First-principles data

Compound; Case; Theory; Remark; Result
decomposition of *HCOOH to *HCO and *OH on CO-modified Mo(110) (CO coverage 10.7 nm⁻²); surface cell area 1.12 nm²; RPBE//rev-vdW-DF2; "the barrier may be too high, as the path starts above the reactants' lowest state; the reactant is unbound in this method, so this means little"; energy barrier for the surface reaction from the adsorbed initial state 1.27 eV
reaction Ti(N(CH3)2)2Cl2* → Ti(CH3NCH2)(N(CH3)2)Cl2* + H* on Al-terminated γ-TiAl(110) precovered with 7.3 Cl per nm²; surface cell area 1.37 nm²; RPBE//rev-vdW-DF2; "the surface itself rearranges; the layer rearranges into a lower form than its reference; the layer has a lower arrangement that the search missed; the barrier may be too high, as the path starts above the reactants' lowest state; counts from the reactant's rearranged layer; the top may be too high, as its layer is in a higher form than the reactant's; the search may have missed a lower arrangement of the layer; may include a further rebuilding of the surface; the layer is metastable; the barrier may be too low, as DFT didn't follow the whole path; the reactant is unbound in this method, so this means little"; energy barrier for the surface reaction from the adsorbed initial state 2.76 eV
reaction Me-amd* → CH3CNCH3* + CH3N* on Co/Si-terminated CoSi2(110); Me-amd: N,N'-dimethylacetamidinate; rev-vdW-DF2; this method missed its lab check; energy barrier for the surface reaction from the adsorbed initial state 0.71 eV
reaction Sc(N(CH3)2)3* → Sc(CH3NCH2)(N(CH3)2)2* + H* on Al/Sc-terminated Al3Sc(111) precovered with 5.4 C2H5 per nm²; surface cell area 2.03 nm²; rev-vdW-DF2; "this method missed its lab check on clean surfaces' barriers; the barrier may be too high, as the path starts above the reactants' lowest state"; "energy barrier for the surface reaction from the adsorbed initial state 1.28 eV; E_TS relative to the gas-phase reactant 0.33 eV"
decomposition of surface-bound N(CH3)2 to surface-bound CH3NCH2 and hydrogen adatom on Pt(111); -; rev-vdW-DF2; this method missed its lab check; energy barrier for the surface reaction from the adsorbed initial state 0.41 eV
SiBrN(CH3)2* → N(CH3)2* + SiBr* on HfSi(210) (Si-term., b < c < a); -; optB88-vdW//rev-vdW-DF2; the same calculation in rev-vdW-DF2 missed its lab check; energy barrier for the surface reaction from the adsorbed initial state 0.82 eV
reaction SiH3N(CH3)2* → N(CH3)2* + SiH3* on Si-terminated IrSi(011) (axes b < a < c) precovered with 3.8 N(CH3)2 per nm²; surface cell area 1.57 nm²; r2SCAN+rVV10//rev-vdW-DF2; "the same calculation in rev-vdW-DF2 missed its lab check on clean surfaces' barriers; the layer rearranges into a higher form than its reference, and a lower one may exist; it may split as it lands; only an estimate, as no saddle converged"; energy barrier for the surface reaction from the adsorbed initial state 0.09 eV
reaction Ni(EtCp)* → Ni* + (EtCp)* on Al-terminated NiAl(100); -; RPBE//rev-vdW-DF2; -; energy barrier for the surface reaction from the adsorbed initial state 1.53 eV